DFT results

crystal, symmetry, theory, result
W2MoAl, Ama2, r2SCAN meta-GGA, average QTAIM atomic volume of W 18.9 Å^3; average QTAIM atomic volume of Mo 16.4 Å^3; average QTAIM atomic volume of Al 6.9 Å^3
cubic K2ThNpO6, "Fm-3m, no. 225", r2SCAN meta-GGA, distance to the convex hull 69 meV per atom; cohesive energy Ec 6.00 eV per atom; mass density 6.42 g cm⁻³; formation energy E_f calculated with spin–orbit coupling (SOC) -3.124 eV per atom